Calculated properties

Formula, Space group, Method, Remark, Average Fermi velocity [10⁵ m/s]
Ti3Sn, "Pm-3m, #221", LDA (VWN), doubtful, 1.953
L12 TiRh3, -, MVS, -, 4.009